DFT results

formula & space group & system & functional & remark & result \\
\hline
Bi2 Ca1 F12 & P-1 & - & r²SCAN+rVV10 & - & layer exfoliation energy 19.1 meV/Å²; exfoliation energy E$_{exf}$ 33 meV/atom; ionisation energy I of the free-standing layer 11.13 eV \\
orthorhombic disilicon dinitride oxide & - & Al$_\text{i}$ migration, q = +3 & CCSD(T) embedded in RPA+ & this method missed its lab check & migration energy along the [0 0 1] direction 0.81 eV \\
MgCuAs & P4/nmm & Zn on Cu's site, in the growth that favours it most & r²SCAN with HSE06 band edges & further charges may be stable & formation energy with the Fermi level at midgap 1.07 eV \\
rhombohedral alite (tricalcium silicate) & - & substitutional Li on the Ca site, site multiplicity 9, Wyckoff letter b, coordinates 0.18, 0.82, 0.55 & r²SCAN with HSE06 band edges & further charges may be stable; The perfect crystal gains by a distortion that a defect or a carrier set off in another calculation, so it is probably unstable at 0 K, and these numbers are for the undistorted form & (1−/0) acceptor level above the valence band 1.44 eV; (1−/0) acceptor level below the conduction band 3.39 eV \\
Al3 Ga1 O6(100) surface & P-1 & top layer 2 O, then 2 Al, from the bulk band edges & HSE06 & - & conduction band minimum below the vacuum level 3.42 eV \\
isoferroplatinum (FePt$_3$) & - & (111)-oriented surface, top layer FePt$_3$, then FePt$_3$ & r2SCAN & - & E$_{vac}$ − E$_F$ 5.31 eV \\
alpha-arsenic triselenide & - & substitutional N on the Se site, 4e (0.13, 0.62, 0.6), under optimal growth conditions for forming this defect & r²SCAN+rVV10 with HSE06 band edges & further charges may be stable & defect formation energy of the +1 charge state for E$_F$ at the valence band edge 2.44 eV; defect formation energy of the -1 charge state for E$_F$ at the valence band edge 3.29 eV \\
Se6 Sn2 Ti1 & C2/m & - & HSE06 & - & calculated monolayer band gap 0.69 eV \\
θ-CuAl2 & I4/mcm & dilute Rh solute & r2SCAN & it replaces Cu & ΔH$_{soln}$ (at solute saturation) 0.95 eV; volume change 3.3 Å³ per solute atom; strongest solute–vacancy binding energy among neighboring sites 0.07 eV \\
TbMn4Al8 & I4/mmm & (110) surface, ending in 2 Al over 2 Al and TbMn2 & r2SCAN & - & E$_{vac}$ − E$_F$ 4.37 eV \\
Ca(H$_2$PO$_4$)$_2$·H$_2$O & P-1 & - & HSE06 & - & calculated monolayer band gap 6.88 eV \\
zinc telluride & - & Sn$_\text{i}$ migration, q = 0 & r2SCAN & - & barrier to long-range migration in three dimensions 0.35 eV \\